Simulation summary

* ZnIn2GeAs4 (I-42m, tetragonal), on the lattice of ZnIn2SnAs4: SG4 calculated band gap 0.0 eV
* Ba2Lu2O5 (Ima2): MACE-MPA-0 (machine-learned potential) (remark: without LO-TO splitting) highest zone-center phonon frequency 636 cm⁻¹
* SnGeSc4Te8 (R3m, rhombohedral): DFT-HSE06 formation energy -1.0 eV per atom
* MgBeGe2P4 (I-4, tetragonal): DFT (LDA) (remark: doubtful: it includes the strain energy of another functional's geometry) formation energy -0.2 eV per atom